DFT results

| Compound | Symmetry | System | Theory | Remark | Result | expt. |
|---|---|---|---|---|---|---|
| α-SnS | Pnma | +1% uniaxial strain along [001], other dimensions held | rev-vdW-DF2 | - | electron band mass 0.20 m_0 | unstrained SnS (orthorhombic, Pnma): electron mass 0.45 m_e (density-of-states) |
| Bi₂S₃ | R3̄m, No. 166 | - | PBE+D3(BJ) | - | wavenumber of the lowest-lying optical phonon at the Brillouin zone centre (negative if imaginary) 43.23 cm^-1 | - |
| 1T-SnSe₂ | - | -0.5% biaxial strain in the (0001) plane | MACE-MPA-0+D3(BJ) (machine-learned potential) | - | total energy per atom referenced to zero strain 0.476 meV per atom; mean in-plane stress σ∥ (positive = tensile) -0.601 GPa | - |
| ZnCdSSe | R3m, No. 160 | - | PBEsol | doubtful | εs 10.2 | - |
| CaCd₂ZnO₄ | Amm2, No. 38 | - | r2SCAN+D4 | - | hole effective mass mh* harmonically averaged over directions 0.579 m_0 | - |
| CdMnS₂ | R3m, No. 160 | - | SevenNet-0 (machine-learned potential) | not the ground state | ΔEf -0.59 eV per atom | - |
| MnSnCl₆ | R3, No. 146 | +2% biaxial strain in the (0001) plane | HSE06 | - | theoretical Eg 3.17 eV | - |
| hexagonal WN | P6̄m2, No. 187 | on the lattice of WC | PBE | - | theoretical Eg 0.00 eV | - |